DFT results

Compound  Symmetry  Theory  Remark  Mixing enthalpy with respect to Fm-3m SrPo and Fm-3m SrS [meV atom⁻¹]
cubic Sr4Po3S  Pm-3m  DFT-PBEsol  doubtful: the cell and its end members may not have kept one structure  99.60